First-principles data

With DFT (PBEsol), we obtain for CN$_2$NbW$_2$ (P$\bar{6}$m2, no. 187) an energy of formation of -0.70 eV/atom. Calculations on CsCl-type MoTa with MACE-MPA-0 (machine-learned potential) yield an energy of formation of -0.19 eV/atom. With DFT (PBE), we obtain for ClI$_3$K$_4$ (Pm$\bar{3}$m, no. 221) an energy of formation of -1.67 eV/atom. Calculations on CuRh (P3m1, no. 156) with DFT (PBEsol) yield an energy of formation of 0.06 eV/atom. Calculations on AlRu$_2$Si (P4/mmm, no. 123) (1/1 superlattice) with optB86b-vdW yield an energy of formation of -0.67 eV/atom. Calculations on Si$_2$Y (R$\bar{3}$m, no. 166) with DFT (PBEsol) yield an energy of formation of -0.63 eV/atom. Calculations on Li8ICl7 (Fm-3m) with DFT (PBEsol) yield an energy of formation of -1.79 eV/atom. With DFT (r2SCAN), we obtain for Na4Br3F (Pm-3m) (remark: doubtful: it includes the strain energy of another functional's geometry) an energy of formation of -2.03 eV/atom. With PET-OMAD-S (machine-learned potential), we obtain for CuInSn$_2$ (P$\bar{6}$m2, no. 187) an energy of formation of 0.09 eV/atom. Calculations on AlAsB$_2$P$_2$ (I$\bar{4}$m2, no. 119) with DFT-LDA yield an energy of formation of -0.19 eV/atom. With DFT (PBE), we obtain for LaNiBN (P4/nmm) an energy of formation of -0.96 eV/atom. Calculations on BeHfSi (P6$_3$/mmc, no. 194) with DFT-LDA yield an energy of formation of -0.71 eV/atom. With MACE-MPA-0 (machine-learned potential), we obtain for AgCu$_2$Ru (P4/mmm, no. 123) an energy of formation of 0.31 eV/atom. With MS2, we obtain for C$_2$SiZr (P6$_3$mc, no. 186) (remark: doubtful: it includes the strain energy of another functional's geometry) an energy of formation of 0.06 eV/atom. Calculations on BaMg$_2$P$_2$ (P$\bar{3}$m1, no. 164) with PET-OMAD-S (machine-learned potential) yield an energy of formation of -0.94 eV/atom. Calculations on In$_2$Sn (Fm$\bar{3}$m, no. 225) with DFT-LDA yield an energy of formation of 0.06 eV/atom. With PET-OMAD-S (machine-learned potential), we obtain for NbRu$_2$Ta (Fm$\bar{3}$m, no. 225) an energy of formation of -0.23 eV/atom. With DFT (r2SCAN), we obtain for damiaoite (In$_2$Pt) an energy of formation of -0.61 eV/atom. Calculations on NiCuSn (I4mm) with MACE-MPA-0 (machine-learned potential) yield an energy of formation of -0.04 eV/atom. Calculations on GeIn (Pm$\bar{3}$m, no. 221) with DFT (PBEsol) yield an energy of formation of 0.19 eV/atom. With vdW-DF-cx, we obtain for SbSnTa$_6$ (Pm$\bar{3}$, no. 200) (remark: doubtful: it includes the strain energy of another functional's geometry) an energy of formation of -0.05 eV/atom. With DFT (r2SCAN), we obtain for InNb$_6$Sn (Pm$\bar{3}$, no. 200) an energy of formation of -0.13 eV/atom. With DFT (PBEsol), we obtain for In2PSb (R-3m) an energy of formation of -0.01 eV/atom. With DFT (r2SCAN), we obtain for AlB2-type ZrB2 (P6/mmm) an energy of formation of -1.07 eV/atom. Experiment gives it a formation enthalpy of -78 kcal/mol (C32, 298 K).